crystal	symmetry	case	theory	result
HgZnSeTe	P3m1, trigonal	-3% biaxial strain in the (001) plane	PET-OMAD-S (machine-learned potential)	energy relative to the unstrained structure 12.38 meV per atom; average in-plane normal stress (+ tensile, − compressive) -2.464 GPa
PtYSb	F$\bar{4}$3m, cubic	-2.25% uniaxial strain along [111], other dimensions held	PET-OMAD-S (machine-learned potential)	energy relative to the unstrained structure 6.620 meV per atom; tension-positive uniaxial stress -4.127 GPa
Al2AsSb	P-4m2	-0.5% uniaxial strain along [110]	PBEsol	energy relative to the unstrained structure 0.127 meV per atom; tension-positive uniaxial stress -0.308 GPa
wurtzite MgTe	-	+1.5% biaxial strain in the (0001) plane	WC	energy relative to the unstrained structure 2.444 meV per atom; average in-plane normal stress (+ tensile, − compressive) 0.837 GPa
Si3C	P-3m1	+1% uniaxial strain along [11-20]	MEAM (force field)	energy relative to the unstrained structure 0.864 meV per atom; tension-positive uniaxial stress 1.846 GPa
beta-cristobalite SiO2	I-42d	+3% biaxial strain in the (100) plane	PBEsol	energy relative to the unstrained structure 7.696 meV per atom; average in-plane normal stress (+ tensile, − compressive) 2.760 GPa
YAgSeS	P3m1	+1% biaxial strain in the (0001) plane, other dimensions held	r2SCAN	energy relative to the unstrained structure 2.166 meV per atom; average in-plane normal stress (+ tensile, − compressive) 1.372 GPa
ordered ZnS$_{0.2}$Se$_{0.8}$	R3m, rhombohedral	-2.4% biaxial strain in the (11-20) plane	r2SCAN	energy relative to the unstrained structure 10.32 meV per atom; average in-plane normal stress (+ tensile, − compressive) -3.155 GPa
ZnCd$_2$BeS$_4$	R3m, rhombohedral	+2.4% uniaxial strain along [11-20]	PET-OMAD-S+D3(BJ) (machine-learned potential)	energy relative to the unstrained structure 2.112 meV per atom; tension-positive uniaxial stress 1.421 GPa
AlGa$_3$P$_2$As$_2$	R3m, rhombohedral	+2% biaxial strain in the (11-20) plane	GFN1-xTB (tight binding)	energy relative to the unstrained structure 7.136 meV per atom; average in-plane normal stress (+ tensile, − compressive) 2.459 GPa
InAgTe$_2$	I$\bar{4}$2d, tetragonal	+2.25% uniaxial strain along [110]	AM05	energy relative to the unstrained structure 2.124 meV per atom; tension-positive uniaxial stress 0.876 GPa
AlGaScN$_3$	I4mm, tetragonal	+1.6% uniaxial strain along [001]	PET-OMat-S (machine-learned potential)	energy relative to the unstrained structure 1.757 meV per atom; tension-positive uniaxial stress 3.374 GPa
PbSiGe$_6$	I$\bar{4}$, tetragonal	+1% biaxial strain in the (001) plane	HSE06	energy relative to the unstrained structure 1.845 meV per atom; average in-plane normal stress (+ tensile, − compressive) 1.189 GPa
NiPd$_4$	I4/mmm, tetragonal	+1% uniaxial strain along [110]	MEAM (force field)	energy relative to the unstrained structure 0.422 meV per atom; tension-positive uniaxial stress 0.977 GPa
Hg$_2$Cd$_2$Mg$_2$TeS$_5$	C2, monoclinic	+1.5% uniaxial strain along [010]	r2SCAN	energy relative to the unstrained structure 0.439 meV per atom; tension-positive uniaxial stress 0.369 GPa
SnHg$_2$SiAs$_4$	I$\bar{4}$, tetragonal	+2% biaxial strain in the (001) plane, other dimensions held	SG4	energy relative to the unstrained structure 8.196 meV per atom; average in-plane normal stress (+ tensile, − compressive) 2.439 GPa
Zn$_3$Mg$_2$STe$_4$	R3m, rhombohedral	+1% biaxial strain in the (11-20) plane	PBEsol	energy relative to the unstrained structure 1.493 meV per atom; average in-plane normal stress (+ tensile, − compressive) 0.857 GPa
SnPb$_3$SeTe$_3$	P4/mmm, tetragonal	+2% biaxial strain in the (001) plane	GFN1-xTB (tight binding)	energy relative to the unstrained structure 20.89 meV per atom; average in-plane normal stress (+ tensile, − compressive) 5.697 GPa
Li$_2$GeMoN$_4$	I$\bar{4}$, tetragonal	-1% biaxial strain in the (001) plane	PBEsol	energy relative to the unstrained structure 0.758 meV per atom; average in-plane normal stress (+ tensile, − compressive) -1.048 GPa
rock-salt ZrN	Fm-3m	+2.25% shear strain between [001] and [110]	MACE-MPA-0 (machine-learned potential)	energy relative to the unstrained structure 1.982 meV per atom; shear component of the stress tensor 2.314 GPa
CdHg2Zn2Se5	R3m	+3.6% biaxial strain in the (0001) plane	PET-OMAD-S (machine-learned potential)	energy relative to the unstrained structure 18.11 meV per atom; average in-plane normal stress (+ tensile, − compressive) 3.023 GPa
TaTe4	P4/mcc	+2.25% shear strain between [110] and [001]	r²SCAN+D3(BJ)-ATM	energy relative to the unstrained structure 0.609 meV per atom; shear component of the stress tensor 0.309 GPa
B2AsSb	R3m	+1.6% biaxial strain in the (0001) plane	PET-MAD-S 1.6 (machine-learned potential)	energy relative to the unstrained structure 7.071 meV per atom; average in-plane normal stress (+ tensile, − compressive) 4.409 GPa
ordered Sc$_{0.5}$Al$_{0.5}$N	P3m1, trigonal	+2% biaxial strain in the (11-20) plane, other dimensions held	PET-MAD-S 1.6 (machine-learned potential)	energy relative to the unstrained structure 11.58 meV per atom; average in-plane normal stress (+ tensile, − compressive) 7.177 GPa